First-principles data

Rh2HfGa (I4/mmm) was studied in r2SCAN, where its interband ε2 at 0.5 eV equals 20, its interband ε2 at 0.75 eV equals 14, its interband ε2 at 1 eV equals 11, its interband ε2 at 1.25 eV equals 13, its interband ε2 at 1.5 eV equals 14 and its interband ε2 at 2 eV equals 16.